First-principles data

Compound & Case & Method & Remark & Log10 of the desorption rate constant in s⁻¹ (200 °C) & Log10 of the desorption rate constant in s⁻¹ (300 °C) & Log10 of the desorption rate constant in s⁻¹ (400 °C) \\
\hline
Rh(acac)3 adsorbed on Rh(111) & acac: acetylacetonate & detailed balance with unit sticking on rev-vdW-DF2 & this method missed its lab check on binding energies & -4.0 & 0.6 & 3.9 \\
CH2NH adsorbed on Mo/Si-terminated tetragonal MoSi2(110) & - & detailed balance with unit sticking on RPBE//rev-vdW-DF2 & the same calculation in rev-vdW-DF2 missed its lab check on binding energies & 5.5 & 7.7 & 9.2 \\
NH3 adsorbate on the Al/Ni-terminated NiAl(110) facet & - & detailed balance with unit sticking on rev-vdW-DF2 & this method missed its lab check on binding energies & 6.7 & 8.1 & 9.1 \\
HI adsorbed on Si-terminated ZrSi2(021) (axes c < a < b) & - & detailed balance with unit sticking on r²SCAN+rVV10//rev-vdW-DF2 & the same calculation in rev-vdW-DF2 missed its lab check on binding energies & 10.3 & 11.1 & 11.6 \\
CH3F/δ-Ni2Si(100) (Ni-terminated, axes b < a < c) & - & detailed balance with unit sticking on r²SCAN+rVV10//rev-vdW-DF2 & the same calculation in rev-vdW-DF2 missed its lab check on binding energies & 10.0 & 10.7 & 11.2 \\
SiF4 on W(110) & - & detailed balance with unit sticking on optB88-vdW//rev-vdW-DF2 & the same calculation in rev-vdW-DF2 missed its lab check on binding energies & 12.1 & 12.5 & 12.7 \\
SiCl3F on the Si-terminated (110) surface of Mo3Si & - & detailed balance with unit sticking on rev-vdW-DF2 & this method missed its lab check on binding energies & 12.3 & 12.9 & 13.2 \\
Al(CH3)3 on Ru(10-11) & - & detailed balance with unit sticking on r²SCAN+rVV10//rev-vdW-DF2 & the same calculation in rev-vdW-DF2 missed its lab check on binding energies; some starts fell apart, so it may be short-lived & -9.7 & -4.9 & -1.6 \\
SiH3N(CH3)2 adsorbed on Mo(111) & - & detailed balance with unit sticking on r²SCAN+rVV10//rev-vdW-DF2 & the same calculation in rev-vdW-DF2 missed its lab check on binding energies; some starts fell apart, so it may be short-lived & -9.3 & -4.5 & -1.3 \\
c-[CH(CH2CH3)CH2CH2CH2CH2] adsorbed on RuAl(100) with Al termination & - & detailed balance with unit sticking on optB88-vdW//rev-vdW-DF2 & the same calculation in rev-vdW-DF2 missed its lab check on binding energies & 9.8 & 11.0 & 11.7 \\
CuF on Cu(111) & - & detailed balance with unit sticking on rev-vdW-DF2 & this method missed its lab check on binding energies & -9.3 & -5.0 & -2.0 \\
Ta(N(CH3)2)5 adsorbed on TaSi2(10-12) terminated by a plane of Si atoms & - & detailed balance with unit sticking on optB88-vdW//rev-vdW-DF2 & the same calculation in rev-vdW-DF2 missed its lab check on binding energies & 6.4 & 8.4 & 9.8 \\
HCl adsorbed on Ni(111) & - & detailed balance with unit sticking on rev-vdW-DF2 & this method missed its lab check on binding energies & 11.3 & 11.6 & 11.8 \\
CH3I adsorbed on Ir(111) & - & detailed balance with unit sticking on optB88-vdW//rev-vdW-DF2 & the same calculation in rev-vdW-DF2 missed its lab check on binding energies & 4.7 & 6.5 & 7.7 \\
PF3 adsorbate on the Al/Co-terminated CoAl(110) facet & - & detailed balance with unit sticking on rev-vdW-DF2 & this method missed its lab check on binding energies & -3.1 & 0.3 & 2.7 \\
CH3C(CH2)NCCH2 on the Si-terminated (111) surface of CoSi2 & - & detailed balance with unit sticking on RPBE//rev-vdW-DF2 & the same calculation in rev-vdW-DF2 missed its lab check on binding energies & 7.4 & 9.4 & 10.8 \\
HBr(ads) on TiSi2(021) (C49 structure, Si termination, a < c < b) & - & detailed balance with unit sticking on rev-vdW-DF2 & this method missed its lab check on binding energies; some starts fell apart, so it may be short-lived & 11.9 & 12.3 & 12.6 \\
SiBr2I2/t-WSi2(112) (Si-terminated) & - & detailed balance with unit sticking on rev-vdW-DF2 & this method missed its lab check on binding energies; an adsorbate has partly split; a pose with a barely broken bond is lower; some starts fell apart, so it may be short-lived & 3.9 & 6.1 & 7.5 \\
adsorbed CH3 species on the N-terminated (10-11) facet of ε-phase TaN & - & detailed balance with unit sticking on r²SCAN+rVV10//rev-vdW-DF2 & the same calculation in rev-vdW-DF2 missed its lab check on binding energies & -12.2 & -7.4 & -4.0 \\
Ni(CO)4 adsorbed on Ni/Si-terminated NiSi(111) & - & detailed balance with unit sticking on rev-vdW-DF2 & this method missed its lab check on binding energies; some starts fell apart, so it may be short-lived & 6.6 & 8.7 & 10.1 \\
Si-terminated IrSi(011) slab (axes b < a < c) carrying adsorbed PF3 & - & detailed balance with unit sticking on rev-vdW-DF2 & this method missed its lab check on binding energies & 3.7 & 5.9 & 7.5 \\
atomic F adsorbed on Ru/Si-terminated CsCl-type RuSi(110) & - & detailed balance with unit sticking on r²SCAN+rVV10//rev-vdW-DF2 & the same calculation in rev-vdW-DF2 missed its lab check on binding energies & -33.0 & -24.7 & -18.9 \\
C2H4 on the Si-terminated (10-12) surface of NbSi2 & - & detailed balance with unit sticking on optB88-vdW//rev-vdW-DF2 & the same calculation in rev-vdW-DF2 missed its lab check on binding energies & 6.0 & 7.9 & 9.3 \\
AlClI2 adsorbed on Al/Rh-terminated RhAl(110) & - & detailed balance with unit sticking on r²SCAN+rVV10//rev-vdW-DF2 & the same calculation in rev-vdW-DF2 missed its lab check on binding energies; a pose with a barely broken bond is lower; some starts fell apart, so it may be short-lived & -11.5 & -6.6 & -3.2 \\